5-layer WSe₂ with AbA BcB AbA BaB AbA stacking, stacking listed bottom to top, anions in uppercase | r²SCAN+rVV10 (remark: not checked against measurements) | avg. ESP at layer 5 atoms minus avg. ESP at layer 4 atoms (bottom-up numbering): -7.2 mV | charge transfer (CT) in electrons from lower layer 4 to upper layer 5: 0.10 ×10¹² cm⁻²
5L-WS₂ in the AbA/CaC/AcA/CbC/BcB stacking configuration, stacking listed bottom to top, anions in uppercase | r²SCAN+rVV10 (remark: not checked against measurements) | avg. ESP at layer 5 atoms minus avg. ESP at layer 4 atoms (bottom-up numbering): -7.5 mV | charge transfer (CT) in electrons from lower layer 4 to upper layer 5: 0.05 ×10¹² cm⁻²
5-layer stack of BN in Ab Bc Ca Bc Ab stacking, stacking listed bottom to top, anions in uppercase | r²SCAN+rVV10 (remark: not checked against measurements) | avg. ESP at layer 5 atoms minus avg. ESP at layer 4 atoms (bottom-up numbering): -143.3 mV | charge transfer (CT) in electrons from lower layer 4 to upper layer 5: 3.27 ×10¹² cm⁻²
5-layer stack of MoS2 in AbA CaC BcB CbC BcB stacking, stacking listed bottom to top, anions in uppercase | r²SCAN+rVV10 (remark: not checked against measurements) | avg. ESP at layer 5 atoms minus avg. ESP at layer 4 atoms (bottom-up numbering): -7.4 mV | charge transfer (CT) in electrons from lower layer 4 to upper layer 5: 0.07 ×10¹² cm⁻²